Computed values

r²SCAN predicts that a neutral vacant platinum site (site 2 of 5) in VCoPt$_{14}$ in #123 (32-atom cell, from the pure elements) has a defect formation energy of 0.9 eV.
r2SCAN+SOC gives a neutral Se vacancy (site 3 of 6) in Cd5Hg3Se6Te2 in P1 (32-atom cell, from the pure elements) (remark: doubtful: it includes the strain energy of another functional's geometry) a defect formation energy of 3.0 eV.